{"formula": "m-hafnium dioxide", "case": "pair made of a Ta substitutional on Hf and a Mg substitutional on Hf", "xc": "hybrid DFT (HSE06)", "binding energy (positive if they attract) (Fermi level at mid-gap) [eV]": 0.60, "binding energy (positive if they attract) (Fermi level at the conduction band's bottom) [eV]": -0.32, "binding energy (positive if they attract) (between neutral defects) [eV]": 3.35}